Calculated properties

Task: estimate the r2SCAN+rVV10 result for a surface O atom (bonded to H and Si, and to Zr of the adsorbate; level with the adsorbate-free surface's top heavy atom) beside the adsorbed product of the step Zr-O-H* + Hf(NMe2)4 → Zr-O-Hf(NMe2)3* + HNMe2 (earlier: ZrCl4 binds at O-H and loses Cl as HCl, then H2O replaces the grafted group's Cl with OH, releasing HCl (three times)) on silanol-terminated SiO₂ (α-cristobalite, (101) face) with 4.9 single ≡Si–OH sites per nm² (coverage 0.61 per nm²) (remark: the product may have lower forms).
Answer: interatomic distance between bonded O and H atoms 0.97 Å, interatomic distance between bonded O and Si atoms 1.66 Å and length of the O-Zr bond to the adsorbed species 2.33 Å

Q: What does r2SCAN+rVV10 give for a surface O atom (bonded to H and Al, and to W of the adsorbate; donating an H bond to O; 0.5 Å above the adsorbate-free surface's top heavy atom) beside intact adsorbed WF6 on hydroxylated α-Al₂O₃(0001) (15.3 bridging OH/nm²) (coverage 0.73 per nm²) (remark: a bond of the surface opens)?
A: The interatomic distance between bonded O and H atoms is 1.05 Å, the interatomic distance between bonded O and Al atoms is 2.03 Å, the length of the O-W bond to the adsorbed species is 1.96 Å and the H-bond distance between its own H and the accepting O atom is 1.54 Å.

Q: What does r2SCAN+rVV10 give for a surface O atom (bonded to H and 2 Hf; donating an H bond to O; 1.0 Å below the surface's top heavy atom; one of 3 alike) of hydroxylated m-HfO₂(1̄11) surface with terminal OH, bridging OH and H₂O coverages of 2.3, 2.3 and 2.3 nm⁻²?
A: The interatomic distance between bonded O and H atoms is 0.97 Å, the min. O-Hf bond distance is 2.16 Å, the d_max(O–Hf) is 2.22 Å and the H-bond distance between its own H and the accepting O atom is 2.19 Å.